{"formula": "Mg₂CdZnO₄", "sg": "I4̄2m, no. 121", "case": "(001) plane strained biaxially by +2.4%, remaining dimensions unchanged", "xc": "DFT-r2SCAN", "energy relative to the unstrained cell [meV/atom]": 11.70, "mean in-plane stress, positive in tension [GPa]": 5.812}
{"formula": "Y₆ZnGeN₈", "sg": "P4̄2m, no. 111", "xc": "PET-OMAD-S (machine-learned potential)", "formation energy [eV/atom]": -1.14}
{"formula": "Sc₃HfZr₂Ni₆", "sg": "C2/m, no. 12", "case": "+1% biaxial strain parallel to (001)", "xc": "DFT-r2SCAN", "lattice constant a [Å]": 9.123, "lattice constant b [Å]": 6.361, "lattice constant c [Å]": 7.042, "density [g/cm³]": 7.323, "mean distance to the nearest neighbour [Å]": 2.665, "shortest distance from Hf to its first shell of neighbours [Å]": 2.671}
{"formula": "Mg₃Y₆Al₂In", "sg": "Immm, no. 71", "xc": "DFT-r2SCAN", "lattice constant a [Å]": 5.240, "lattice constant b [Å]": 7.427, "lattice constant c [Å]": 15.73, "density [g/cm³]": 4.205, "mean distance to the nearest neighbour [Å]": 3.186, "shortest distance from Mg to its first shell of neighbours [Å]": 3.178}
{"formula": "cyanogen (C₂N₂)", "sg": "Pbca, no. 61", "xc": "HSE06+D3", "theoretical smallest direct gap [eV]": 6.263}
{"formula": "SrPbSeO6", "sg": "P312", "xc": "DFT-r2SCAN", "hole mass (harmonic mean over directions) [m_e]": 4.814}
{"formula": "NaICl₂", "sg": "C2/c, no. 15", "case": "+1% biaxial strain parallel to (001)", "xc": "MACE-MPA-0 (machine-learned potential)", "remark": "without LO-TO splitting", "highest zone-center phonon [cm-1]": 274}
{"formula": "strontium fluoride (SrF₂)", "sg": "Pnma, no. 62", "xc": "HSE06+BSE", "binding energy of the lowest direct exciton [eV]": 1.300, "energy of the lowest bright exciton [eV]": 8.110, "refractive index at 589 nm with excitons": 1.584, "experiment": "refractive index = 1.482 (at 589 nm, 9-coordinate polymorph)"}
{"formula": "Ti₃Mo₅", "sg": "C2, no. 5", "xc": "DFT-PBEsol", "remark": "without LO-TO splitting", "highest zone-center phonon [cm-1]": 282}
{"formula": "Cd₃HgS₂Te₂", "sg": "P3m1, no. 156", "xc": "MACE-MPA-0 (machine-learned potential)", "remark": "without LO-TO splitting", "highest zone-center phonon [cm-1]": 246}
{"formula": "CGe₂Pb₃Si₂", "sg": "Cm, no. 8", "xc": "PBEsol+D3(BJ)", "density of states within about 0.4 eV of the Fermi level [states/eV per atom]": 0.174}
{"formula": "Au₂SnS₃", "sg": "Cc, no. 9", "xc": "DFT-HSE06", "electron effective mass [m_e]": 0.52}
{"formula": "Cd2SeTe", "sg": "P-4m2", "case": "-2.25% uniaxial strain along [001]", "xc": "CHGNet 0.3.0 (machine-learned potential)", "volume [Å³/atom]": 33.0}
{"formula": "Al2B3N5", "sg": "I-4m2", "case": "at 8 GPa", "xc": "PET-MAD-S 1.6 (machine-learned potential)", "volume [Å³/atom]": 7.3}
{"formula": "aluminum monotelluride (AlTe)", "sg": "R3̄m, no. 166", "case": "-0.75% biaxial strain parallel to (0001)", "xc": "evGW0@r²SCAN", "theoretical band gap [eV]": 1.81}
{"formula": "In₂AlP₂Sb", "sg": "P3m1, no. 156", "xc": "DFT-PBEsol", "formation energy [eV/atom]": -0.15}